Calculated properties

* aluminum arsenide (AlAs) (P42/mnm): r²SCAN net magnetic moment μ 0.00 Bohr magnetons per atom
* Zr2Sc13N16 (I4/mmm): r²SCAN (remark: the magnetic order is undecided) net magnetic moment μ 0.03 Bohr magnetons per atom